{"compound": "Mo3SeS5", "space_group": "Cm", "system": "sheet, 1 layer", "method": "PBE+D3(BJ)", "energy of formation [eV per atom]": -0.87}
{"compound": "MnFeP2Te6", "space_group": "R3", "method": "LDA", "remark": "doubtful: it includes the strain energy of another functional's geometry", "energy of formation [eV per atom]": 0.05}
{"compound": "La-123", "space_group": "Pmmm", "system": "neutral missing oxygen atom (site 4 of 4), 26-atom cell", "method": "PBE", "mean outward shift of the defect site's first shell of neighbours [Å]": 0.117, "largest shift of a host atom [Å]": 0.172}
{"compound": "Sn2Pt2S4Te3Se", "system": "isolated sheet", "method": "rev-vdW-DF2", "remark": "doubtful", "ionization potential [eV]": 4.84}
{"compound": "BaSrHf2O6", "space_group": "I-42m", "method": "PBE", "energy of formation [eV per atom]": -3.47}
{"compound": "orthorhombic NaO4Cl", "space_group": "Cmcm", "system": "neutral O vacancy (site 2 of 2), 36-atom cell", "method": "PBEsol", "mean outward shift of the defect site's first shell of neighbours [Å]": -0.202, "largest shift of a host atom [Å]": 0.416}
{"compound": "Co3NiFe8", "space_group": "Pm-3m", "system": "arsenic incorporated on the iron sublattice, 1 in 16", "method": "PET-OMat-S (machine-learned potential)", "substitution energy [eV]": -1.44}
{"compound": "Mo2SeTe3", "space_group": "P3m1", "system": "neutral Mo vacancy (site 1 of 4), 36-atom cell", "method": "LDA", "calculated gap between filled and empty levels [eV]": 0.000}
{"compound": "Fe2CoPt(010) slab", "space_group": "Immm", "system": "4.3 Å film", "method": "r²SCAN", "remark": "doubtful: it includes the strain energy of another functional's geometry", "surface energy [J/m²]": 2.04}
{"compound": "PbMnI4", "space_group": "R-3m", "system": "chlorine incorporated on the iodine sublattice (next to 3 Mn), 1 in 16", "method": "r2SCAN+rVV10", "net spin moment of the cell [μB]": 20, "largest spin moment on one atom [μB]": 4.569}
{"compound": "beta-gallium selenide", "space_group": "P63/mmc", "system": "isolated sheet, 2 layers", "method": "PBE+D4", "electron affinity [eV]": 4.08, "lab value": "GaSe (phase not stated): electron affinity 3.35 eV"}
{"compound": "beta-GaS", "space_group": "P63/mmc", "system": "sheet, 3 layers", "method": "PBE+D3", "remark": "doubtful", "mean electron mass [electron masses]": 0.20}